{"compound": "HfO2", "space_group": "Pca21", "system": "C on Hf's site", "method": "DFT (r2SCAN)", "remark": "this charge state isn't settled", "net atomic charge of C from Bader analysis, defect charge state -4 [e]": 0.02}
{"compound": "amorphous Ga2O3", "system": "Ga atom (bonded to 4 O; 2.86 Å from the defect) at an O vacancy holding two H (charge 0; as two H on metals; the missing O was bonded to 3 Ga; nearest metals Ga at 1.7 Å, Ga at 1.9 Å, Ga at 2.1 Å, Ga at 2.9 Å and Ga at 3.2 Å)", "method": "DFT (r2SCAN)", "remark": "not checked against measurements; a learned potential made the glass; with the core hole its sign may differ", "initial-state Ga 1s binding energy relative to the average for gallium in the defect-free film [eV]": 0.36, "initial-state chemical shift of the Ga 1s XPS binding energy from the same atom's defect-free value [eV]": -0.10}
{"compound": "amorphous phase of In-Ga-Zn-O with 4:1:1 cation stoichiometry", "system": "O atom (bonded to 3 In and 1 Zn at 1.96 to 2.22 Å), melt-quench model no. 2, without defects", "method": "DFT (r2SCAN)", "remark": "such values missed their lab check; a learned potential made the glass", "¹⁷O quadrupole coupling constant (C_Q) [MHz]": 1.80, "quadrupolar asymmetry": 0.62}
{"compound": "gas-phase ion-pair formation e⁻ + Hdmamp → dmamp⁺ (rearranged) + H⁻ + e⁻", "system": "parent molecule: 1-dimethylamino-2-methyl-2-propanol, dmamp: 1-dimethylamino-2-methyl-2-propoxyl radical", "method": "r2SCAN-D4//ωB97X-D3(BJ)", "remark": "not checked against measurements", "thermochemical threshold at 0 K [eV]": 8.40}
{"compound": "graphene-supported Co_3 cluster", "system": "most favorable adsorption geometry found, cluster unreacted with the surface", "method": "r2SCAN+rVV10", "remark": "this method missed its lab check; the reference is hcp Co, though this method puts fcc lower", "E_f/atom, referenced to the bulk metal [eV]": 2.84}
{"compound": "non-crystalline InGaZnO4 formed by cooling at 270 kelvin per picosecond", "system": "In atom (bonded to 6 O at 2.11 to 2.28 Å), melt-quench model no. 8, without defects", "method": "r2SCAN with semicore states", "remark": "such values missed their lab check, which had only other elements; a learned potential made the glass", "quadrupole coupling constant C_Q of ¹¹⁵In [MHz]": -181}
{"compound": "hydroxylated monoclinic ZrO2(-111), with 4.5 bridging OH per nm²", "system": "surface Zr atom (bonded to 6 O, and to N of the adsorbate; 1.7 Å below the adsorbate-free surface's top heavy atom) beside the adsorbed product of the step OH* + aniline → NHPh* + H2O, coverage 0.75 per nm²", "method": "r2SCAN ΔSCF on r2SCAN+rVV10 geometries", "remark": "its lab check passed, but had no case like this; the product may have lower forms; less sure for a transition metal in a compound", "Zr 3d5/2 core-level shift with respect to the substrate line [eV]": -0.34, "Zr 3d5/2 XPS shift due to initial-state effects, measured from the substrate's own peak [eV]": -0.29, "Zr 3d5/2 final-state shift vs. the substrate line [eV]": -0.05}
{"compound": "La/Ga co-doped CaTiO3 perovskite (2 La replacing Ca and 2 Ga replacing Ti per 8 f.u.)", "system": "unstressed Pm structure, one quasi-random configuration, a ≤ b ≤ c in pseudocubic notation", "method": "r2SCAN+rVV10", "remark": "not checked against measurements; the perovskite cell's tilts and polarity may come from its cation order; the cell is polar, so this may be a frozen ferroelectric's response; includes local shifts around the defects", "polarization P from ionic displacements and formal charges [μC cm⁻²]": 2.2}